According to LDA, Be3HgTe3S (space group #160) (remark: doubtful: it includes the strain energy of another functional's geometry) has an energy of mixing from Be3HgTe4 and Be3HgS4 in the P-43m structure of 48.84 meV/atom.